Computed values

SrCaAg2O4 in C2/m
functional: HSE06
theoretical band-gap energy: 1.6 eV

TaIrCu4 in F-43m
functional: PET-OMAD-S (machine-learned potential)
wavenumber of the lowest-lying optical phonon at the Brillouin zone centre (negative if imaginary): 100.0 cm⁻¹

Ga2AlAs3 in Cm
functional: HSE06@PBE
theoretical minimum direct band gap: 1.520 eV

InB3N2P2 in Pmm2
functional: mBJ
theoretical minimum direct band gap: 0.816 eV